Computed values

transition-state theory on r²SCAN+rVV10 run on HfO2(-111) (monoclinic, chlorinated, terminal Cl 2.3/nm², bridging Cl 6.9/nm²), bis(ethylcyclopentadienyl)ruthenium adsorbed, 1.31 nm² cell, gas at 10 Pa (remark: not checked against measurements; includes the strain of a crowded layer) finished: lg θ_eq for molecular adsorption at 250 °C, with no reactions considered = -7.4
DFT-r2SCAN run on interfacial Al at coincident Cu(111)/3C-SiC(-1-1-1) (C-terminated), most stable site, one solute atom per 0.72 nm², matched at 13:9 surface cells, rotated by 13.9°, SiC strained by -1.4% and -1.4% (remark: an idealized interface, with no sites tried inside the SiC) finished: nearest C neighbor distance of the Al solute = 2.17 Å, nearest Cu neighbor distance of the Al solute = 2.45 Å, nearest Si neighbor distance of the Al solute = 2.68 Å, Bader charge of the Al solute = 2.04 e, volume of the Voronoi polyhedron around the Al solute = 11.3 Å³
RPBE-D3//r²SCAN+rVV10 run on SiCl4 adsorbed on fluorinated α-Al2O3(1-102), with 8.2 terminal F and 8.2 bridging F per nm², coverage 0.82 per nm², intact (remark: not checked against measurements; the surface is metastable, as it has a lower form; at best metastable, as a reacted form is lower in r2SCAN+rVV10) finished: E_ad (negative values indicate attraction to the surface) = -1.00 eV
LAK on r²SCAN geometries run on amorphous InGaZnO4 of low density (5.53 g/cm³), O atom (bonded to 3 In and 1 Zn; 3.86 Å from the defect) at interstitial H (charge -1; as a hydroxyl; nearest metals In at 2.6 Å, Ga at 2.6 Å, Ga at 3.1 Å, In at 3.3 Å and Ga at 3.4 Å) (remark: such values missed their lab check; a learned potential made the glass; metals trap two of the electrons, and in HSE06 such forms are almost never as stable as charge +1) finished: ¹⁷O NMR quadrupolar coupling parameter C_Q = 3.43 MHz
r²SCAN on r²SCAN+rVV10 geometries run on bare Rh(111), O atom (in C2CoNO3; bonded to N) of reacted Co(CO)3(NO) (split into C2CoNO3 (on Rh) and CO (on Rh)), coverage 1.01 per nm² (remark: other products may be lower; a charge-transfer final state, so the main line may lie higher) finished: O Bader charge (core-hole state, incl. hole charge) = -0.45 e, adsorbate Bader electron gain in the core-hole state (overstates charge transfer) = 0.99
DFT-PBEsol run on structurally amorphous Al4Ca, melt-quenched (remark: a learned potential made the glass) finished: density of states at the Fermi level = 0.43 states/(eV atom), energy above the I4/mmm crystal = 0.092 eV/atom
scalar-relativistic LDA run on an isolated pair of neutral N and K atoms, lowest electronic state found, relative to the separate atoms (remark: not checked against measurements) finished: two-body interaction energy at 0.35 Å separation = 887.4 eV, two-body interaction energy at 0.4 Å separation = 640.7 eV, two-body interaction energy at 0.45 Å separation = 479.4 eV, two-body interaction energy at 0.5 Å separation = 367.5 eV, two-body interaction energy at 0.6 Å separation = 216.8 eV, two-body interaction energy at 0.7 Å separation = 123.3 eV
DFT-r2SCAN run on Ta (Im-3m), Co migration by the interstitial mechanism (remark: not checked against measurements) finished: transition-state solution energy of Co, highest saddle, vs. elemental bulk Co = 2.60 eV
binary-encounter-Bethe (BEB) theory on Hartree-Fock orbitals with an ωB97M-V threshold run on gaseous PFBr2, name: dibromofluorophosphine (remark: not checked against measurements) finished: Maxwell-averaged electron ionisation rate coefficient ⟨σv⟩ at T_e = 2 eV = 2.6e-16 m³/s, Maxwell-averaged electron ionisation rate coefficient ⟨σv⟩ at T_e = 3 eV = 2.4e-15 m³/s, Maxwell-averaged electron ionisation rate coefficient ⟨σv⟩ at T_e = 5 eV = 1.6e-14 m³/s, Maxwell-averaged electron ionisation rate coefficient ⟨σv⟩ at T_e = 10 eV = 8.1e-14 m³/s
HSE06 (partly with r²SCAN force constants) + T-matrix and Boltzmann transport run on wurtzite GaN, Li_i defect, charge +1, no free-carrier scattering, 1e20 defects/cm³ (remark: the same calculation in r2SCAN missed its lab check on dopants that give free carriers; the defect's scattering is probably a little low) finished: κ_L (⊥ c, 300 K) = 165 W/(m·K), lattice thermal conductivity along the c axis at 300 K = 160 W/(m·K)
transition-state theory on r²SCAN-D4//PBE0-D3(BJ) run on gas-phase reaction Si(NMe2)3(OEt) → SiH(NMe2)3 + MeCHO (remark: not checked against measurements) finished: log10[k∞(200 °C)/s⁻¹] = -18.3, log10[k∞(300 °C)/s⁻¹] = -12.9, log10[k∞(400 °C)/s⁻¹] = -9.0
optB88-vdW//rev-vdW-DF2 run on CHCC/Ir(211) (remark: the same calculation in rev-vdW-DF2 missed its lab check) finished: formation energy with CH4(g) and H2(g) as reference states = 3.62 eV